Simulation summary

compound & symmetry & functional & compression modulus [GPa] \\
\hline
cubic ordered Ta₀.₇₅Nb₀.₂₅ & Fm-3m & PET-OMAD-S (machine-learned potential) & 169 \\
cubic TaVMoRu & F-43m & PBEsol & 261 \\
rhombohedral ordered Hg₀.₆Zn₀.₄Se & R3m & SevenNet-0 (machine-learned potential) & 46 \\
rhombohedral LuCuO₂ & R-3m & MACE-MPA-0 (machine-learned potential) & 130 \\
trigonal Mg₂CdP₂ & P3m1 & PET-OMAD-S (machine-learned potential) & 64 \\
orthorhombic Sr₂AgCd & Amm2 & PET-OMAD-S (machine-learned potential) & 26 \\
InGa5P5As & P3m1 & PBEsol & 78 \\
trigonal TaWMo₄ & P-3m1 & PBEsol & 276 \\
tetragonal Zr₂PtH₂ & I4/mmm & PBEsol & 159 \\
monoclinic SrZnPtO₄ & P2/m & PBEsol & 111 \\
trigonal Lu₂H₂ClI₃ & P3m1 & PET-OMat-S+D3(BJ) (machine-learned potential) & 30 \\
cubic NiPd₃In₈ & Pm-3m & HSE06 & 87 \\
tetragonal TiMo₂Pt & P4₂/mmc & MACE-MPA-0 (machine-learned potential) & 244 \\
tetragonal SrZn₃Si & I4mm & PBEsol & 68 \\
TaWPd6 & Cmmm & PBEsol & 251 \\
tetragonal SrNi₂In₂ & I4/mmm & PBEsol & 78 \\
Mg3Hf2ZrPd6 & Immm & PET-OMAD-S (machine-learned potential) & 130 \\
tetragonal SrCuBi & I4₁md & PET-OMat-S (machine-learned potential) & 39 \\
orthorhombic Al₂Te₃ & Imm2 & PET-OMAD-S (machine-learned potential) & 26 \\
tetragonal HfZrRuZn & I4/mmm & PBEsol & 154 \\
orthorhombic Zr₂Co₂Ni & Immm & PET-OMat-S (machine-learned potential) & 153 \\
tetragonal CsZn₄P₂As & P4/mmm & PET-MAD-S 1.6 (machine-learned potential) & 41 \\
rhombohedral CsK₂InCl₆ & R-3 & BLYP & 12 \\
orthorhombic B₂NP & Pmn2₁ & MACE-MPA-0 (machine-learned potential) & 175 \\